Q: What does PBEsol on HSE06 geometries give for Nb_{Al} in corundum (Al2O3) (charge +1, spin 1/2, about C1 symmetry, nucleus: O with 3 Al at 1.86 to 1.99 Å and 1 Nb at 2.01 Å, 2.01 Å from the atom with the most spin) (remark: the sign means little, as η is near 1)?
A: The electric quadrupole interaction constant eQV_zz/h of O-17 is 2.44 MHz.